orthorhombic Ti2Pt3 in Cmcm, No. 63; HSE06; volume per atom 15.5 Å³ per atom